Calculations on Al3W3NbTa2Ti3 (Cmm2, #35) with r²SCAN yield a formation energy of -0.3 eV per atom.

With PBEsol, we obtain for Ca4ZnCuO6 (C2/m) a formation energy of -2.3 eV per atom.

Calculations on ZnAgHf (P-6m2, #187) with r²SCAN yield a formation energy of -0.1 eV per atom.

With N12, we obtain for AuAgRb2Te2 (P-6m2, #187) a formation energy of -0.6 eV per atom.

Calculations on SnZnPdSc (F-43m, #216) with r²SCAN yield a formation energy of -0.6 eV per atom.

With LDA, we obtain for ZnAu3 (I4/mmm, #139) a formation energy of -0.1 eV per atom.

With HSE06, we obtain for CoPtSi (F-43m, #216) a formation energy of -0.4 eV per atom.

Calculations on AlZnAgS3 (Cm, #8) with r²SCAN yield a formation energy of -0.9 eV per atom.

Calculations on ordered CuAl0.5In0.5Se0.5S0.5Te (P1, #1) with r2SCAN+D4 (remark: doubtful: it includes the strain energy of another functional's geometry) yield a formation energy of -0.5 eV per atom.

With PET-OMAD-S (machine-learned potential), we obtain for Lu3MgC (Pm-3m, #221) a formation energy of -0.3 eV per atom.

Calculations on Ti3WC4 (Amm2, #38) with PBEsol yield a formation energy of -0.1 eV per atom.

Calculations on Mo4W2C5Si (P3m1, #156) with PET-OMat-S (machine-learned potential) yield a formation energy of -0.2 eV per atom.

With HSE06, we obtain for KRb3Ag4Se4 (I4mm) a formation energy of -0.8 eV per atom.

With LDA, we obtain for Sn2AuAg3 (P-3m1, #164) a formation energy of 0.0 eV per atom.

Calculations on Al2AgSe3I (Cm, #8) with PBEsol yield a formation energy of -0.7 eV per atom.

With RPA@r2SCAN, we obtain for AgTa (P4/mmm, #123) a formation energy of 0.4 eV per atom.